First-principles data

orthorhombic rhodium monosilicide (Pnma, No. 62), nickel diffusing by the vacancy mechanism, on Si's site, paired with a vacancy of Si, axes b < a < c, rich limits set by the pure elements or spontaneous vacancies, ignoring other compounds
functional: PBEsol on r²SCAN geometries
remark: the same calculation in r2SCAN missed its lab check; diffusion in real samples may be far faster
diffusion activation energy at the equilibrium vacancy concentration under Rh-rich conditions: 1.78 eV
diffusion activation energy at the equilibrium vacancy concentration under Si-rich conditions: 3.55 eV

HfC (Fm-3m), Au migration by the vacancy mechanism, on Hf's site, paired with a vacancy of Hf, rich limits set by the pure elements or spontaneous vacancies, ignoring other compounds
functional: r²SCAN
remark: this method missed its lab check; an upper bound; a lower path may be missing; diffusion in real samples may be far faster
diffusion activation energy at the equilibrium vacancy concentration under Hf-rich conditions: 10.06 eV
diffusion activation energy at the equilibrium vacancy concentration under C-rich conditions: 8.62 eV

cubic gold dialuminide (Fm-3m, No. 225), sodium diffusing by the vacancy mechanism, on Al's site, paired with a vacancy of Al, rich limits set by the pure elements or spontaneous vacancies, ignoring other compounds
functional: optB86b-vdW on r²SCAN geometries
remark: the same calculation in r2SCAN missed its lab check; diffusion in real samples may be far faster
diffusion activation energy at the equilibrium vacancy concentration under Au-rich conditions: 1.78 eV
diffusion activation energy at the equilibrium vacancy concentration under Al-rich conditions: 2.44 eV

cubic ruthenium monosilicide (Pm-3m, No. 221), vanadium diffusing by the vacancy mechanism, on Ru's site, paired with a vacancy of Ru, rich limits set by the pure elements or spontaneous vacancies, ignoring other compounds
functional: optB86b-vdW on r²SCAN geometries
remark: the same calculation in r2SCAN missed its lab check; an upper bound; diffusion in real samples may be far faster
diffusion activation energy at the equilibrium vacancy concentration under Ru-rich conditions: 4.52 eV
diffusion activation energy at the equilibrium vacancy concentration under Si-rich conditions: 3.92 eV

tetragonal niobium trialuminide (I4/mmm, No. 139), rhodium diffusing by the vacancy mechanism, on Al's site, paired with a vacancy of Al, rich limits set by the pure elements or spontaneous vacancies, ignoring other compounds
functional: RPBE on r²SCAN geometries
remark: the same calculation in r2SCAN missed its lab check; diffusion in real samples may be far faster
diffusion activation energy at the equilibrium vacancy concentration under Nb-rich conditions: 3.39 eV
diffusion activation energy at the equilibrium vacancy concentration under Al-rich conditions: 3.95 eV

tetragonal Ru2Al3 intermetallic (I4/mmm, No. 139), silver diffusing by the vacancy mechanism, on Al's site, paired with a vacancy of Al, rich limits set by the pure elements or spontaneous vacancies, ignoring other compounds
functional: RPBE on r²SCAN geometries
remark: the same calculation in r2SCAN missed its lab check; an upper bound; diffusion in real samples may be far faster
diffusion activation energy at the equilibrium vacancy concentration under Ru-rich conditions: 2.55 eV
diffusion activation energy at the equilibrium vacancy concentration under Al-rich conditions: 3.68 eV

V2AlC (P63/mmc), Ta migration by the vacancy mechanism, on Al's site, paired with a vacancy of Al
functional: r²SCAN
remark: this method missed its lab check; diffusion in real samples may be far faster
equilibrium-vacancy diffusion activation energy with μ_Al set to bulk Al: 4.33 eV

cubic Mo3Al intermetallic (Pm-3n, No. 223), copper diffusing by the vacancy mechanism, on Mo's site, paired with a vacancy of Mo, rich limits set by the pure elements or spontaneous vacancies, ignoring other compounds
functional: PBEsol on r²SCAN geometries
remark: the same calculation in r2SCAN missed its lab check; an upper bound; diffusion in real samples may be far faster
diffusion activation energy at the equilibrium vacancy concentration under Mo-rich conditions: 5.76 eV
diffusion activation energy at the equilibrium vacancy concentration under Al-rich conditions: 5.44 eV

tetragonal iridium(IV) oxide (P42/mnm, No. 136), titanium diffusing by the vacancy mechanism, on Ir's site, paired with a vacancy of Ir, rich limits set by the pure elements or spontaneous vacancies, ignoring other compounds
functional: optB86b-vdW on r²SCAN geometries
remark: the same calculation in r2SCAN missed its lab check; a lower path may be missing; diffusion in real samples may be far faster
diffusion activation energy at the equilibrium vacancy concentration under Ir-rich conditions: 7.53 eV
diffusion activation energy at the equilibrium vacancy concentration under O-rich conditions: 4.69 eV

cubic ScAl intermetallic (Pm-3m, No. 221), silver diffusing by the vacancy mechanism, on Al's site, paired with a vacancy of Al, rich limits set by the pure elements or spontaneous vacancies, ignoring other compounds
functional: optB86b-vdW on r²SCAN geometries
remark: the same calculation in r2SCAN missed its lab check; the whole cell distorts, so it may depend on the cell's size; an upper bound; diffusion in real samples may be far faster
diffusion activation energy at the equilibrium vacancy concentration under Sc-rich conditions: 2.96 eV
diffusion activation energy at the equilibrium vacancy concentration under Al-rich conditions: 3.91 eV

orthorhombic zirconium disilicide (Cmcm, No. 63), bismuth diffusing by the vacancy mechanism, on Si's site, paired with a vacancy of Si, axes c < a < b, rich limits set by the pure elements or spontaneous vacancies, ignoring other compounds
functional: optB86b-vdW on r²SCAN geometries
remark: the same calculation in r2SCAN missed its lab check; diffusion in real samples may be far faster
diffusion activation energy at the equilibrium vacancy concentration under Zr-rich conditions: 0.54 eV
diffusion activation energy at the equilibrium vacancy concentration under Si-rich conditions: 1.54 eV

Ti2CN (I41/amd), Pt migration by the vacancy mechanism, an ordered alloy, on Ti's site, paired with a vacancy of Ti
functional: r²SCAN
remark: this method missed its lab check; diffusion in real samples may be far faster
equilibrium-vacancy diffusion activation energy with μ_Ti set to bulk Ti: 8.82 eV